DFT results

Q: What does r²SCAN give for a Zn atom (bonded to 3 O and 1 H; to 4 O without the defect; 1.67 Å from the defect) at interstitial H (charge -1; as H on metal; nearest metals Zn at 1.6 Å, Zn at 1.7 Å, Zn at 2.8 Å, Zn at 3.1 Å and Zn at 3.2 Å) in amorphous Ga-Zn oxide (Ga:Zn = 1:5) (remark: such values missed their lab check; a learned potential made the glass; usually not the lowest form at this charge; includes a lasting rearrangement of the glass)?
A: The quadrupole coupling C_Q of ⁶⁷Zn is 25.0 MHz and the field-gradient asymmetry η is 0.64.